{"formula": "Ti", "sg": "P63/mmc", "case": "lithium on a titanium site at an I2-type (0001) stacking fault", "xc": "r2SCAN meta-GGA", "remark": "this method probably overstates the magnetism", "magnetic moment of Li at the site nearest the fault plane [μB]": 0.01}
{"formula": "ceria (CeO2)", "case": "substitutional indium impurity at the cerium site (In_Ce)", "xc": "G0W0 from r²SCAN + r²SCAN relaxation energies", "remark": "r2SCAN misplaces the host's 4f levels; may be too deep; the host's gap may be too narrow; the carriers probably lie mostly on the host's atoms; not converged with the cell's size; not checked against measurements", "(+/2+) defect level above the top of the valence band [eV]": 0.52}
{"formula": "h-BN", "sg": "P63/mmc", "case": "interstitial Fe, with the pure elements as reservoirs", "xc": "rev-vdW-DF2 with HSE06 band edges", "remark": "a lower state may be missing; not checked against measurements", "defect formation energy with E_F halfway between the VBM and CBM [eV]": 3.68, "stable charge state q at midgap E_F [e]": 0.00}
{"formula": "single Ag adatom at a close-packed step on the Cu(100) surface", "xc": "RPBE", "ΔE(terrace → step foot) [eV]": -0.249}
{"formula": "the gas-phase ion-pair formation e⁻ + BCl(NH2) → B(NH2)⁺ + Cl⁻ + e⁻", "xc": "CCSD(T)//ωB97X-D3(BJ)", "remark": "not checked against measurements", "E_th (thermochemical, 0 K) [eV]": 9.15}
{"formula": "the gas-phase dissociative electron attachment e⁻ + HfOI2 → HfI2 + O⁻", "xc": "r²SCAN-D4//ωB97X-D3(BJ)", "remark": "not checked against measurements", "E_th (thermochemical, 0 K) [eV]": 6.16}
{"formula": "α-cristobalite SiO2(101) with 4.9 ≡Si-OH per nm² (one OH per surface Si bearing it)", "case": "etch step (*O)2SiF2 + HF(g) → (*O)SiF3 + *OH (HF breaking the Si-O back bond; once the site has reacted with 1 HF), 1.63 nm² surface cell", "xc": "r²SCAN+rVV10", "zero-point vibrational energy correction to the barrier from the adsorbed state [eV]": -0.07, "ZPVE correction to the saddle-point energy relative to isolated reactants [eV]": 0.01, "zero-point correction to the adsorption energy before reaction [eV]": 0.08, "change in zero-point energy from the separated reactants to the product [eV]": 0.10}
{"formula": "the reaction H2* → 2 H* on Ru(0001) precovered with 2.9 tmm per nm²", "case": "1.02 nm² cell, tmm: trimethylenemethane", "xc": "optB88-vdW//rev-vdW-DF2", "remark": "not checked against measurements; an adsorbed state may be short-lived", "Δ_rE for separately adsorbed species [eV]": -0.50}
{"formula": "dissociation of adsorbed Mo(NH3)F2 into adsorbed Mo(NH2)F2 and H on Mo/N-terminated β-Mo2N(001)", "xc": "r²SCAN+rVV10//rev-vdW-DF2", "remark": "this method puts whole depositions too far uphill", "Δ_rE for separately adsorbed species [eV]": -0.57}
{"formula": "gaseous SiF3(NEtMe)⁺", "case": "doublet, cation of: (ethylmethylamino)trifluorosilane", "xc": "ωB97X-D3(BJ)", "zero-point vibrational energy (ZPVE) [eV]": 3.277}
{"formula": "gas-phase dissociative electron attachment e⁻ + InH2(SiMe3) → InH(SiMe3)⁻ + H", "xc": "PBE0-D3(BJ)//ωB97X-D3(BJ)", "remark": "not checked against measurements", "E_th (thermochemical, 0 K) [eV]": 1.51}
{"formula": "substitutional Pt impurity at a lattice site 5.2 Å beneath the (110) surface of Rh", "xc": "BEEF-vdW on rescaled rev-vdW-DF2 geometries", "remark": "the same calculation in rev-vdW-DF2 missed its lab check on pure metals", "Pt_Rh defect formation energy with chemical potentials from solid Pt and solid Rh [eV]": -0.03}